F⁻-mediated splitting of Zr(OH)₃-OZr(OH)₃ (ZrO₂ model cluster) at its Zr–O bond under aqueous conditions, no further explicit waters, etchant at 1 mol/L, a path on which the metal first binds the new group by ωB97M-V/SMD//B3LYP-D4 (remark: this method missed its lab check; includes the metal's uptake of water; the metal may hold too few waters; with so few waters the separated reactants lie too high, so the etchant seems too reactive; forms with a further bridge, which can be much lower, were left out) → Gibbs energy of the reactant complex relative to the separated reactants (25 °C) -44.4 kJ/mol, Gibbs energy of the first transition state relative to the separated reactants (Zr-F forms, 25 °C) -27.4 kJ/mol, Gibbs energy of the intermediate relative to the separated reactants (with the bond whole and a new group other than water on the metal, 25 °C) -99.9 kJ/mol, Gibbs energy of the second transition state relative to the separated reactants (Zr-O breaks, 25 °C) -3.5 kJ/mol, Gibbs energy of the product complex relative to the separated reactants (25 °C) -5.6 kJ/mol